DFT results

Compound	Space group	Theory	Remark	E_form [eV per atom]
TaW3	No. 40	MACE-MPA-0 (machine-learned potential)	-	0.1
ScTaO4 (scandium orthotantalate)	No. 65	r²SCAN	doubtful: it includes the strain energy of another functional's geometry	-3.5